Compound & Case & Method & Remark & Result \\
\hline
Ga$_2$O$_3$ in the amorphous phase & Ga atom (bonded to 3 O; to 4 O without the defect; 2.56 Å from the defect) at an O vacancy (charge +2; the missing O was bonded to 3 Ga; nearest metals Ga at 2.4 Å, Ga at 2.5 Å, Ga at 2.7 Å, Ga at 3.1 Å and Ga at 3.7 Å) & r²SCAN & such values missed their lab check; a learned potential made the glass; includes a lasting rearrangement of the glass & ⁷¹Ga C_Q 58.5 MHz; asymmetry parameter of the nuclear quadrupole interaction 0.21 \\
amorphous indium-gallium oxide (1:5 In:Ga) & Ga atom (bonded to 4 O; 3.59 Å from the defect) (the lower in coupling of 2 such) at an O vacancy holding one H (charge +1; as H on metal; the missing O was bonded to 3 Ga; nearest metals Ga at 1.9 Å, Ga at 2.1 Å, Ga at 2.4 Å, Ga at 3.4 Å and Ga at 3.6 Å) & r²SCAN & such values missed their lab check; a learned potential made the glass; includes a lasting rearrangement of the glass; the sign means little, as η is near 1 & ⁷¹Ga C_Q 19.2 MHz; asymmetry parameter of the nuclear quadrupole interaction 0.95 \\
amorphous gallium-zinc oxide (1:1 Ga:Zn) & Ga atom (bonded to 4 O; 3.94 Å from the defect) at an O vacancy (charge 0; the missing O was bonded to 2 Ga and 1 Zn; nearest metals Ga at 1.2 Å, Ga at 1.6 Å, Zn at 2.1 Å, Zn at 2.8 Å and Ga at 3.2 Å) & HSE06 on r2SCAN geometries & such values missed their lab check; a learned potential made the glass & ⁷¹Ga C_Q -10.1 MHz \\
amorphous Ga-Zn oxide (Ga:Zn = 5:1) & Ga atom (bonded to 4 O; 3.07 Å from the defect) at interstitial H (charge +1; as a hydroxyl; nearest metals Ga at 2.3 Å, Ga at 2.4 Å, Ga at 2.7 Å, Ga at 2.9 Å and Ga at 3.1 Å) & LAK on r2SCAN geometries & such values missed their lab check; a learned potential made the glass & ⁷¹Ga C_Q 25.5 MHz \\
amorphous gallium-zinc oxide (2:1 Ga:Zn) & Ga atom (bonded to 4 O at 1.81 to 1.89 Å), defect-free quenched configuration #7 & r2SCAN with semicore states & such values missed their lab check; a learned potential made the glass & ⁷¹Ga C_Q 25.2 MHz \\
amorphous gallium-zinc oxide (1:2 Ga:Zn) & Ga atom (bonded to 4 O; 2.38 Å from the defect) at interstitial H (charge +1; as a hydroxyl; nearest metals Ga at 2.4 Å, Zn at 2.5 Å, Zn at 2.5 Å, Zn at 2.7 Å and Zn at 2.7 Å) & r²SCAN & such values missed their lab check; a learned potential made the glass; includes a lasting rearrangement of the glass & ⁷¹Ga C_Q 14.1 MHz; asymmetry parameter of the nuclear quadrupole interaction 0.24 \\
amorphous In-Ga oxide (In:Ga = 1:2) & Ga atom (bonded to 5 O; 3.64 Å from the defect) at interstitial H (charge -1; as H on metal; nearest metals Ga at 1.6 Å, In at 2.5 Å, Ga at 2.7 Å, Ga at 2.8 Å and In at 3.5 Å) & r²SCAN & such values missed their lab check; a learned potential made the glass; usually not the lowest form at this charge; includes a lasting rearrangement of the glass & ⁷¹Ga C_Q -24.6 MHz; asymmetry parameter of the nuclear quadrupole interaction 0.31 \\
amorphous indium gallium zinc oxide with an atomic ratio of In:Ga:Zn = 1:4:1 & Ga atom (bonded to 4 O and 1 H; to 4 O without the defect; 1.84 Å from the defect) at an O vacancy holding two H (charge 0; as two H on metals; the missing O was bonded to 1 In, 1 Ga and 2 Zn; nearest metals Zn at 1.9 Å, Zn at 2.0 Å, In at 2.2 Å, Ga at 2.3 Å and Ga at 3.6 Å) & LAK on r2SCAN geometries & such values missed their lab check; a learned potential made the glass; includes a lasting rearrangement of the glass & ⁷¹Ga C_Q -13.6 MHz \\